First-principles data

SnPbS2 (Pm) by r²SCAN+rVV10 (remark: doubtful: the cells may differ in a second way, such as a distortion that only some of them made, so their differences needn't come from the stated change) => Pb-site bond length averaged over the 3 nearest neighbours 2.860 Å
monoclinic Pb2Te5 (lead telluride) (C2/m) by DFT (r2SCAN) => Pb-site bond length averaged over the 3 nearest neighbours 3.034 Å